First-principles data

crystal	symmetry	case	method	remark	solution energy of La relative to bulk La and bulk Ru [eV]
RuSi	#221	La_Ru defect	RPBE on r2SCAN geometries	not checked against measurements	5.50